We ran r2SCAN meta-GGA on LaYAl<sub>2</sub>O<sub>6</sub> (P4/mmm, #123) (pressurized to 3 GPa) and found that its volumetric strain is -1.328 %.